Calculated properties

## KAgAlF5 (potassium silver aluminum fluoride) [Pmmm]
PBEsol results
remark: doubtful: the cell and its end members may not have kept one structure
energy of mixing from K2AlF5 and Ag2AlF5 in the P4/mmm structure: -0.415 meV/atom